GGA-PBEsol predicts that MnFe<sub>5</sub>PtNi (Amm2, No. 38) has a magnetization M of 2.19 μB/atom.
r²SCAN predicts that the Ti<sub>2</sub>Cu<sub>3</sub>Al(10-10) surface (P6<sub>3</sub>/mmc, No. 194) (8.5 Å film) has a magnetization M of 0.49 μB/atom.
GGA-PBEsol gives Ni<sub>6</sub>Ag<sub>2</sub>CoCu<sub>3</sub>Sn<sub>4</sub> (Cm, No. 8) a magnetization M of 0.05 μB/atom.
r²SCAN gives a (001) slab of MgY<sub>2</sub>Se<sub>3</sub> (about 9 Å thick (on the ordered crystal's own axes), with Dy for the outermost Y) a magnetization M of 1.53 μB/atom.
PBEsol+SOC predicts that the MoFe<sub>4</sub>(110) surface (I4/m, No. 87) (4.5 Å film) (remark: doubtful) has a magnetization M of 1.89 μB/atom.
DFT-LDA predicts that the VWFe<sub>2</sub>(110) surface (P4/mmm, No. 123) (3.9 Å film) has a magnetization M of 0.20 μB/atom.
r²SCAN gives the (110) surface of inverse Heusler Mn2CoGe (F-43m) (8.0 Å film) (remark: doubtful: the run may have ended in a false, metastable or unconverged electronic or spin state) a magnetization M of 2.05 μB/atom.
HSE gives a (010) slab of Ag<sub>3</sub>MnF<sub>7</sub> (about 11 Å thick (on the ordered crystal's own axes), with Na for the outermost Ag) a magnetization M of 0.27 μB/atom.
GGA-PBEsol predicts that a (110) slab of TaPd<sub>2</sub>Zn (about 8 Å thick, with Co for the outermost Pd) has a magnetization M of 0.11 μB/atom.
r²SCAN gives the Ni<sub>2</sub>PtF<sub>8</sub>(100) surface (C2/m, No. 12) (9.2 Å film) (remark: not the ground state) a magnetization M of 0.36 μB/atom.
HISS gives the TiAu<sub>2</sub>(101) surface (I4/mmm, No. 139) (12.7 Å film) a magnetization M of 0.44 μB/atom.
r2SCAN+D3(BJ) predicts that the (100) surface of NaCuF3 (Pnma) (11.1 Å film) has a magnetization M of 0.20 μB/atom.